When a surface Si atom (bonded to 3 Si, and to I of the adsorbate; 0.4 Å below the adsorbate-free surface's top heavy atom; one of 3 alike) beside intact adsorbed TiI4 on bare Si(100) in the p(2×2) buckled-dimer reconstruction (adsorbate coverage of 0.85 per nm²) is calculated with r2SCAN ΔSCF on r2SCAN+rVV10 geometries (remark: its lab check passed, but had no case like this; at best metastable, as a reacted form is lower; less sure, as electrons probably drifted into a level that the hole pulls down), the Si 2p3/2 core-level binding energy (CLBE, from the surface's pre-adsorption vacuum level, aligned to one measured peak) is 104.92 eV, the Si 2p3/2 CLS relative to the substrate component is 0.68 eV and the final-state (screening) contribution to the Si 2p3/2 binding energy shift from the substrate line is -0.07 eV.
We ran PBEsol ΔSCF on r2SCAN+rVV10 geometries on a Si atom (in C3H9Si; bonded to 3 C, and to O of the surface) of reacted SiMe3Cl (split into C3H9Si (on O) and Cl (on La)) on (0001) face of hexagonal-phase La2O3 after hydroxylation, with OH at an areal density of 10.0 nm⁻² (adsorbate coverage of 0.83 per nm²) (remark: its lab check passed, but had no case like this; one of several forms of this termination; the surface is metastable, as it has a lower form; other products may be lower; a little less sure, as it converged slowly) and found that its Si 2p3/2 core-level binding energy (CLBE, from the surface's pre-adsorption vacuum level, aligned to one measured peak) is 104.22 eV.
When a Si atom (in H2ISi; bonded to 2 H and I, and to Cl of the surface) of reacted SiH2I2 (split into ClH2ISi (with Cl from the slab, with no bond to the surface) and I (on Ge)) on Si0.5Ge0.5(100)-(2×1), with one Cl on each dimer atom (coverage 0.82 per nm²) is calculated with HSE06 ΔSCF on r2SCAN+rVV10 geometries (remark: its lab check passed, but had no case like this; one random arrangement of the alloy; other products may be lower), the Si 2p3/2 core-level binding energy (CLBE, from the surface's pre-adsorption vacuum level, aligned to one measured peak) is 107.34 eV and the Si 2p3/2 CLS relative to the substrate component is 1.91 eV.
We ran PBEsol ΔSCF on r2SCAN+rVV10 geometries on a surface Si atom (bonded to 3 C, and to C of the adsorbate; 0.1 Å above the adsorbate-free surface's top heavy atom) beside reacted GaMe3 (split into C2H6Ga (on C) and CH3 (on Si)) on 4H-SiC (11-20), clean (adsorbate coverage of 0.93 per nm²) (remark: its lab check passed, but had no case like this; other products may be lower) and found that its Si 2p3/2 core-level binding energy (CLBE, from the surface's pre-adsorption vacuum level, aligned to one measured peak) is 105.19 eV and its Si 2p3/2 CLS relative to the substrate component is -0.38 eV.